Simulation summary

When (cyclopentadienyl)trimethoxohafnium adsorbed on a full inhibitor layer of acetic acid (bound by AcOH + OH* → C2H3O2* + H2O; 3.4 per nm²), less one molecule per cell, on a-SiO₂ with a surface OH coverage of 4.1 per nm² (lateral cell area 1.45 nm², under 10 Pa of gas) is calculated with transition-state theory on HSE06-D3(BJ)//r2SCAN+rVV10 (remark: not checked against measurements; one patch of a glass that a learned potential made; the slab has a lower form; with estimated vibrations), the log10 of the equilibrium fractional coverage by the intact molecule, ignoring reactions (250 °C) is -8.2. When an In atom (bonded to 5 O; 3.87 Å from the defect) at an O vacancy holding one H (charge +1; as H on metal; the missing O was bonded to 2 In and 1 Ga; nearest metals Ga at 1.9 Å, In at 2.3 Å, In at 2.6 Å, Zn at 2.8 Å and In at 3.1 Å) in a-InGaZnO₄ model prepared by cooling at 270 K/ps is calculated with LAK on r2SCAN geometries (remark: such values missed their lab check, which had only other elements; a learned potential made the glass), the quadrupole coupling C_Q of ¹¹⁵In is -107 MHz. When a single Ru adatom at an A step (with a square microfacet), with In in every third site of its edge, of Ru(0001) is calculated with r2SCAN+rVV10 (remark: this method missed its lab check on metal adatoms; the adatom is metastable, as it's lower once it enters or rearranges the surface; the slab's magnetism may be an artefact; the added element's arrangement is assumed), the adsorption energy at the step's foot, from the free atom (negative if bound) is -6.343 eV. When one impact of a neutral 35 eV Ar atom on fluorinated m-HfO₂(1̄11) slab with F coverage of 18.3 nm⁻² (incident along the normal, aimed at a point 0.1 Å from the highest Hf atom, on a line that passes 0.54 Å from F 1.8 Å above the top and 0.10 Å from Hf at the top, slab at 0 K, at the moment of the greatest force on the projectile) is calculated with r2SCAN molecular dynamics (remark: one trajectory, not a mean), the force on the projectile is 35.5 eV/Å, the distance from the projectile to the nearest F atom is 1.49 Å, the depth of the projectile (below the host's highest atom, negative above it) is -2.77 Å and the kinetic energy of the projectile is 15.08 eV. When the reaction AsH2C(CH3)3(g) → AsHC(CH3)3* + H* (dissociative adsorption) at the two atoms of the upper terrace's last dimer (bare Si and bare Si) on clean silicon (001) 2×1 surface with SB steps of the rebonded type (lateral cell area of 4.73 nm²) is calculated with r2SCAN+rVV10 (remark: a bare dimer is flat rather than buckled in some state; the steps were kept buckled, though a level form with spins is lower in some methods), the zero-point correction to the transition-state energy (relative to the separated reactants) is -0.05 eV. We ran DFT-r2SCAN on an O atom (bonded to 2 Ga and 1 Zn; to 1 In and 2 Ga without the defect; 2.88 Å from the defect) at interstitial H (charge -1; as a hydroxyl; nearest metals In at 2.5 Å, In at 2.6 Å, Zn at 2.6 Å, Zn at 2.8 Å and In at 2.9 Å) in amorphous multicomponent oxide with In, Ga and Zn cations in a mole ratio of 1:1:2 (remark: such values missed their lab check; a learned potential made the glass; metals trap two of the electrons, and in HSE06 such forms are almost never as stable as charge +1; the sign means little, as η is near 1) and found that its quadrupole coupling C_Q of ¹⁷O is -4.55 MHz and its field-gradient asymmetry η is 0.95. We ran RPBE on Ta_4 cluster adsorbed on Mo(110) (prior to any reaction with the substrate) (remark: the same calculation in r2SCAN+rVV10 missed its lab check) and found that its energy of the heaped or upright form less the flat-lying form is 2.69 eV.